crystal, space group, system, method, remark, result
triclinic YZr4O9, P1, "(001) surface plane, terminated by YO over O, Zr and 2 O, from the bulk band edges", DFT-HSE06, -, ionization potential 3.69 eV
tetragonal Ta9VO25, I-4, vanadium interstitial, r2SCAN with HSE06 band edges, further charges may be stable, no. of unpaired e⁻ (charge +5) 0.00; no. of unpaired e⁻ (charge +4) 1; no. of unpaired e⁻ (charge +3) 2; no. of unpaired e⁻ (charge +2) 3; no. of unpaired e⁻ (charge +1) 2